First-principles data

Q: What does HSE06-D3(BJ)//r2SCAN+rVV10 give for the reaction H2S(g) → SH* + H* (dissociative adsorption) at neighbouring atoms of two dimers in one row (bare Ge and bare Ge) on 2×1 reconstruction of the clean Ge(001) surface (periodic surface cell, 2.56 nm²) (remark: r2SCAN+rVV10 missed its lab check on barriers)?
A: The activation barrier (from the adsorbed state) is 0.33 eV, the transition-state energy (relative to the separated reactants) is -0.51 eV and the reverse barrier is 0.98 eV.

Q: What does RPBE//r2SCAN+rVV10 give for the reaction H2(g) + Cl* → H* + HCl(g) (exchange with a surface group; the molecule's H atom bonds to the surface group's Cl atom, and the rest of the molecule stays on the surface) at a surface Ga atom on otherwise pristine GaP(110) surface (H on an adjacent P atom, 1.25 nm² surface cell) (remark: not checked against measurements; the saddle covers only part of the step)?
A: The activation barrier (from the start of the path) is 0.74 eV, the transition-state energy (relative to the separated reactants) is 0.80 eV, the reverse barrier (from the adsorbed state) is 0.74 eV and the overall barrier (largest rise from any state to a later one, desorption included) is 0.81 eV.

Task: estimate the ωB97M-V//r2SCAN+rVV10 result for the etch step *AsH2 + *AsH → *As + AsH3(g) (AsH3 forming from AsH2 and a neighbouring AsH; once the site has reacted with 3 HBr) on clean InAs(110) surface (1.57 nm^2 surface supercell) (remark: not checked against measurements; a higher saddle may lie on the way; the initial surface may have a lower form).
Answer: activation barrier 1.78 eV and reverse barrier (from the adsorbed products) 0.88 eV

Task: estimate the PBE0-D3(BJ) on r2SCAN+rVV10 geometries result for the reaction Si-CH3 + H2S → Si-SH + CH4 of one molecule with one Si-CH3 bond in organosilicate glass (SiCOH) with one methyl group to each Si (modelled as Si22C22O33H66) (at the bond with the lowest transition state found) (remark: barely checked against measurements; the glass is a bond-switching model; probably about 0.2 eV too low, to judge by coupled cluster on molecules).
Answer: activation barrier (from the molecule's lowest state beside the bond) 2.23 eV

Task: estimate the HSE06-D3(BJ)//r2SCAN+rVV10 result for the reaction O-H* + Si2Cl6 → O-Si(SiCl3)Cl2* + HCl (first ligand exchange; SiCl3 = trichlorosilyl) on GaN(0001) with three quarters of the topmost Ga atoms bearing OH and the remaining quarter bearing H2O (periodic surface cell, 1.05 nm²) (remark: r2SCAN+rVV10 missed its lab check on barriers; a more strongly bound state lies off this path; other bonds change too; the polar slab has an unscreened field).
Answer: activation barrier (from the adsorbed state) 0.75 eV

Q: What does RPBE//r2SCAN+rVV10 give for the reaction O-H* + WF6 → O-WF5* + HF (first ligand exchange) on β-Si3N4(0001) (OH: 6.0/nm², NH: 6.0/nm²) (slab area 1.50 nm² per cell) (remark: r2SCAN+rVV10 missed its lab check on barriers; a lower path may exist; other bonds change too)?
A: The activation barrier (from the adsorbed state) is 0.93 eV and the overall barrier (largest rise from any state to a later one, desorption included) is 1.66 eV.

Task: estimate the rev-vdW-DF2//r2SCAN+rVV10 result for the reaction Ge-O-H* + AlMe3 → Ge-O-AlMe2* + CH4 (next cycle's ligand exchange; following O-H* + GeCl4 → O-GeCl3* + HCl and then O-GeCl3* + H2O → O-GeCl2(OH)* + HCl and then O-GeCl2(OH)* + H2O → O-GeCl(OH)2* + HCl and then O-GeCl(OH)2* + H2O → O-Ge(OH)3* + HCl; the grafted Ge is bonded to one O of the surface) on low-cristobalite SiO2(101) carrying 4.9 single (Q³) SiOH groups per 100 Å² (slab area 1.63 nm² per cell) (remark: r2SCAN+rVV10 missed its lab check on barriers).
Answer: activation barrier (from the adsorbed state) 0.49 eV, transition-state energy (relative to the separated reactants) -0.57 eV and reverse barrier (from the adsorbed products) 1.57 eV

Q: What does RPBE//r2SCAN+rVV10 give for the etch step (*Si)(*SiH)2Si(OCH3) + HF(g) → (*Si)(*SiH)SiF(OCH3) + *SiH2 (HF breaking the Si-Si chain bond) on (110) surface of silicon with every outermost atom terminated by a single hydrogen atom (supercell cross-section 1.25 nm²) (remark: r2SCAN+rVV10 missed its lab check on barriers)?
A: The activation barrier (from the adsorbed state) is 1.86 eV, the transition-state energy (relative to the separated reactants) is 1.81 eV and the reverse barrier is 1.37 eV.

Q: What does rev-vdW-DF2//r2SCAN+rVV10 give for the ligand transfer F* + Al(CH3)3 → CH3* + AlF(CH3)2, which hands CH3 to a top In atom (originally bonded to 3 O and 3 F; already with 2 CH3 in place of as many F; already 2.7 Å from its original site) on fluorinated (111) facet of bixbyite In2O3 carrying 3.4 F per square nanometre (1.78 nm^2 surface supercell) (remark: r2SCAN+rVV10 missed its lab check on barriers; a higher saddle may lie on the way; the reagent may bind far more strongly at the surface's O)?
A: The activation barrier (from the adsorbed state) is 0.63 eV.

Q: What does RPBE//r2SCAN+rVV10 give for the reaction Mg(C5H5)2(g) + H* → MgC5H5* + C5H6(g) (exchange with a surface group; the molecule's C atom bonds to the surface group's H atom, and the rest of the molecule stays on the surface) at a surface N atom on H-covered Al0.25Ga0.75N(000-1) surface (three-quarters of the surface atoms H-terminated, A = 1.04 nm² per cell) (remark: not checked against measurements; crowded by its periodic images; one random arrangement of the alloy)?
A: The activation barrier (largest rise from a minimum to a saddle) is 1.55 eV.

Q: What does rev-vdW-DF2//r2SCAN+rVV10 give for the ligand transfer F* + BCl3 → Cl* + BFCl2, which hands Cl to a top Al atom (originally bonded to 2 O and 2 F; already with 1 Cl in place of as many F) on fluorinated α-Al2O3(0001), with 10.2 F per nm² (1.37 nm² cell) (remark: r2SCAN+rVV10 missed its lab check on barriers; a lower path may exist; the saddle may be that of another motion; the starting surface has a lower form)?
A: The activation barrier (from the adsorbed state) is 2.31 eV, the transition-state energy (relative to the separated reactants) is 1.98 eV, the reverse barrier (from the adsorbed products) is 1.54 eV and the overall barrier (largest rise from any state to a later one, desorption included) is 2.31 eV.

Q: What does HSE06-D3(BJ)//r2SCAN+rVV10 give for the etch step (*Si)CH3 + H(g) → *Si• + CH4(g) (H• breaking the last C-Si back bond, from the C side; once the site has reacted with 2 H2) on (000-1) face of 4H-SiC with one hydrogen atom bonded to every surface carbon atom (supercell cross-section 0.98 nm²) (remark: this method missed its lab check on barriers; a lower path may exist; on the hexagonally stacked one of this polytype's two terraces; semilocal DFT tends to lower or remove radicals' barriers)?
A: The activation barrier (from the adsorbed state) is 0.33 eV, the transition-state energy (relative to the separated reactants) is 0.30 eV and the overall barrier (largest rise from any state to a later one, desorption included) is 0.33 eV.